First-principles data

A neutral missing In atom (site 1 of 2) in ordered Sc<sub>0.5</sub>In<sub>0.5</sub>N (#10) (supercell size: 24 atoms, reference: pure elements) was studied in PET-OMat-S (machine-learned potential), where its formation enthalpy equals 4.24 eV. Within DFT (PBE), a neutral missing In atom (site 3 of 3) in In<sub>3</sub>O<sub>6</sub>Sc (#146) (supercell size: 30 atoms, reference: pure elements) is found to have a formation enthalpy of 8.00 eV. A neutral missing C atom in strontium carbide-I (24-atom supercell, C-rich conditions) was studied in DFT (PBE), where its formation enthalpy equals 3.27 eV. Within r2SCAN meta-GGA, a neutral H interstitial in Al4N3P (P-43m) (64-atom cell, from the pure elements) is found to have a formation enthalpy of 0.09 eV. A neutral missing Zr atom (site 2 of 2) in HfN<sub>6</sub>Ti<sub>3</sub>Zr<sub>2</sub> (#1) (supercell size: 36 atoms, reference: pure elements) was studied in r2SCAN+SOC (remark: doubtful: it includes the strain energy of another functional's geometry), where its formation enthalpy equals 2.33 eV. Within MACE-MPA-0 (machine-learned potential), a neutral missing S atom (site 4 of 6) in ordered NbS<sub>1.5</sub>Se<sub>0.5</sub> (#156) (supercell size: 36 atoms, reference: pure elements) (remark: doubtful: it includes the strain energy of another functional's geometry) is found to have a formation enthalpy of 2.28 eV. Neutral interstitial Li in ordered In<sub>0.6</sub>Ga<sub>0.4</sub>As (#8) (supercell size: 30 atoms, reference: pure elements) was studied in BLYP (remark: doubtful: it includes the strain energy of another functional's geometry), where its formation enthalpy equals 0.08 eV. Neutral interstitial H in GaInO<sub>3</sub> (#155) (supercell size: 40 atoms, reference: pure elements) was studied in DFT (PBE), where its formation enthalpy equals 0.97 eV. Within DFT (PBEsol), a neutral missing Cl atom in ordered KBr<sub>0.5</sub>Cl<sub>0.5</sub> (#123) (supercell size: 32 atoms, reference: pure elements) is found to have a formation enthalpy of 4.44 eV. Within PET-OMat-S (machine-learned potential), a neutral Ga vacancy (site 2 of 5) in Ga5AlAs6 (P3m1) (36-atom cell, from the pure elements) is found to have a formation enthalpy of 3.12 eV. A neutral N self-interstitial in nitratine (sodium nitrate) (supercell size: 30 atoms, reference: pure elements) was studied in DFT (PBE), where its formation enthalpy equals 2.35 eV. Within DFT (PBEsol), neutral interstitial H in diiron boride (#140) (24-atom supercell, B-rich conditions) is found to have a formation enthalpy of 0.55 eV. A neutral missing Ga atom in AlGaInN<sub>3</sub> (#156) (supercell size: 24 atoms, reference: pure elements) was studied in DFT (PBEsol), where its formation enthalpy equals 5.20 eV. Within DFT (PBEsol), neutral P on the As site in ordered AlP<sub>0.75</sub>As<sub>0.25</sub> (#38) (32-atom supercell at -1.2% equibiaxial strain parallel to (001), pure elements as reservoirs) (remark: doubtful: it includes the strain energy of another functional's geometry) is found to have a formation enthalpy of -0.40 eV. Within PET-OMat-S (machine-learned potential), a neutral missing Al atom (4-fold site) in Al<sub>4</sub>Sr (#139) (45-atom supercell, Al-rich conditions) is found to have a formation enthalpy of 1.02 eV. Neutral Se on the Pb site (site 2 of 2) in Pb<sub>3</sub>SSe<sub>2</sub> (#71) (supercell size: 30 atoms, reference: pure elements) was studied in DFT (PBE), where its formation enthalpy equals 2.13 eV. A neutral S self-interstitial in ordered Ta<sub>0.25</sub>Nb<sub>0.75</sub>SSe (#156) (supercell size: 36 atoms, reference: pure elements) was studied in PET-OMAD-S (machine-learned potential) (remark: doubtful: it includes the strain energy of another functional's geometry), where its formation enthalpy equals 1.63 eV. Within r2SCAN meta-GGA, a neutral missing N atom (next to 3 Al and 3 Sc) in ordered Sc<sub>0.6</sub>Al<sub>0.4</sub>N (#12) (supercell size: 30 atoms, reference: pure elements) (remark: doubtful: it includes the strain energy of another functional's geometry) is found to have a formation enthalpy of 4.14 eV. A neutral missing O atom (next to 1 Ga and 3 Zn) in AlGaO<sub>4</sub>Zn (#160) (supercell size: 28 atoms, reference: pure elements) was studied in SevenNet-l3i5 (machine-learned potential), where its formation enthalpy equals 3.52 eV. Within PET-OMat-S (machine-learned potential), a neutral Se-on-S antisite (site 3 of 7) in Mo3VS7Se (Cm) (24-atom cell, from the pure elements) (remark: doubtful: it includes the strain energy of another functional's geometry) is found to have a formation enthalpy of 0.45 eV. Within DFT (PBEsol), a neutral P vacancy (site 4 of 4) in In2GaAl3P6 (Cm) (36-atom cell, from the pure elements) (remark: doubtful: it includes the strain energy of another functional's geometry) is found to have a formation enthalpy of 2.99 eV. A neutral Sc self-interstitial in O<sub>6</sub>Sc<sub>2</sub>SrZr (#26) (supercell size: 40 atoms, reference: pure elements) was studied in DFT (PBEsol), where its formation enthalpy equals 5.31 eV. A neutral missing Sb atom (site 3 of 3) in BiSb<sub>3</sub>Te<sub>6</sub> (#8) (supercell size: 30 atoms, reference: pure elements) was studied in PBE+rVV10L (remark: doubtful: it includes the strain energy of another functional's geometry), where its formation enthalpy equals 1.13 eV. Within DFT (PBE), a neutral missing N atom (site 7 of 8) in ordered Si<sub>0.5</sub>Ge<sub>2.5</sub>N<sub>4</sub> (#6) (supercell size: 28 atoms, reference: pure elements) (remark: doubtful: it includes the strain energy of another functional's geometry) is found to have a formation enthalpy of 2.40 eV.